[r2SCAN+rVV10] α-cristobalite SiO2(101) with 4.9 Q3 silanols per nm², etch step (*CH2)2(*O)SiF + HF(g) + HF(g) → (*CH2)(*O)SiF2 + *CH3 + HF(g) (HF breaking the Si-C back bond, with a second HF as the proton's relay; CH2 in place of two of the site's O neighbours), 1.63 nm² supercell (remark: this method missed its lab check on barriers): reaction barrier with respect to the adsorbed reactant = 2.50 eV, apparent activation barrier relative to the separated reactants = 1.24 eV, backward barrier from the adsorbed product state = 2.74 eV
[r2SCAN+rVV10] Si(100)-(2×1), with one H on each dimer atom, etch step (*Si)2(*SiH)SiF + HF(g) → (*Si)(*SiH)SiF2 + *SiH (HF breaking the Si-Si back bond; biaxially strained by +2%), 1.23 nm² cell (remark: this method missed its lab check on barriers): reaction barrier measured from the adsorbed initial state = 1.53 eV, transition state energy ETS referenced to the free reactants = 1.13 eV, ΔE‡_rev = 2.09 eV